Simulation summary

Within DFT-r2SCAN, Ti2FeNiSb2 (No. 160) is found to have a mean Bader atomic volume of titanium of 11.0 Å3, a mean Bader atomic volume of iron of 15.2 Å3, a mean Bader atomic volume of nickel of 15.8 Å3 and a mean Bader atomic volume of antimony of 24.5 Å3.
BiMgS2Cl (No. 12) was studied in DFT-r2SCAN, where its effective electron mass in the b direction equals 0.23 m₀, its effective electron mass at 16° to the ab-plane normal equals 0.75 m₀ and its electron effective mass at 16° from the a axis equals 1.6 m₀.
Recoil-free γ-ray resonance absorption by tin-119 in K2CdSnCl6 (No. 146) was studied in r2SCAN+rVV10, where its Sn isomer shift relative to CaSnO3 or SnO2 equals 4.33 mm/s, its nuclear quadrupole splitting of Sn equals -0.10 mm/s, its tin electric field gradient (V_zz) equals 1.24 ×10²¹ V/m² and its (V_xx − V_yy)/V_zz at the Sn site equals 0.00.
BeCr2O4 (Pnma) was studied in DFT-HSE06, where its theoretical band gap equals 4.56 eV.
Fr2ReI6 (No. 225) was studied in DFT-HSE06, where its theoretical band gap equals 2.11 eV.
Sr2MgNbO6 (No. 225) was studied in DFT-HSE06, where its theoretical band gap equals 0.00 eV.
CaMo6Se4S4 (No. 1) was studied in DFT-r2SCAN, where its nearest-neighbour bond length d(Mo–S) equals 2.38 Å, its nearest-neighbour bond length d(Mo–Se) equals 2.55 Å and its nearest-neighbour bond length d(Ca–S) equals 2.77 Å.
La2AuSn8 (P4/mmm) was studied in DFT-r2SCAN, where its real part of the dielectric constant at a wavelength of 633 nm equals -21 and its imaginary part of the dielectric function at 633 nm equals 22.